| compound | system | theory | remark | result |
|---|---|---|---|---|
| conversion of adsorbed CH3CH and adsorbed oxygen into adsorbed CH2CH and adsorbed OH on Mo(110) | - | harmonic transition-state theory on RPBE//rev-vdW-DF2 | - | log10 of the forward rate constant in s⁻¹ (200 °C, per site at unit coverages) -0.7; log10 of the forward rate constant in s⁻¹ (300 °C, per site at unit coverages) 1.7; log10 of the forward rate constant in s⁻¹ (400 °C, per site at unit coverages) 3.3; log10 of the backward rate constant in s⁻¹ (300 °C, per site at unit coverages) 6.3 |
| the reaction NH3* → NH2* + H* on Ru(0001) precovered with 9.8 NH per nm² | 1.02 nm² cell | harmonic transition-state theory on RPBE//rev-vdW-DF2 | the layer rearranges into a higher form than its reference, and a lower one may exist; the reactant is unbound in this method, so this means little | log10 of the forward rate constant in s⁻¹ (200 °C) 1.5; log10 of the forward rate constant in s⁻¹ (300 °C) 3.5; log10 of the forward rate constant in s⁻¹ (400 °C) 5.0 |
| surface step Rh(CH2CHCH2)3* + O* → Rh(CH2CHCH2)2(CH2CHCH)* + OH* on an Rh(111) slab carrying 10.2 preadsorbed O atoms per nm² | cell cross-section 1.57 nm^2 | harmonic transition-state theory on optB88-vdW//rev-vdW-DF2 | the same calculation in rev-vdW-DF2 missed its lab check on clean surfaces' barriers; may be too fast, as any rise to the separated fragments isn't counted | log10 of the forward rate constant in s⁻¹ (200 °C, per site at unit coverages) -3.0; log10 of the forward rate constant in s⁻¹ (300 °C, per site at unit coverages) -0.2; log10 of the forward rate constant in s⁻¹ (400 °C, per site at unit coverages) 1.8 |
| elementary step Al(CH3)2ClF* + TiF3* → Ti(CH3)F3* + Al(CH3)ClF* on Al-terminated Al3Ti(110) | - | harmonic transition-state theory on rev-vdW-DF2 | this method missed its lab check on barriers; a lower minimum lies just before the saddle | log10 of the forward rate constant in s⁻¹ (200 °C, per site at unit coverages) 0.1; log10 of the forward rate constant in s⁻¹ (300 °C, per site at unit coverages) 2.3; log10 of the forward rate constant in s⁻¹ (400 °C, per site at unit coverages) 3.8 |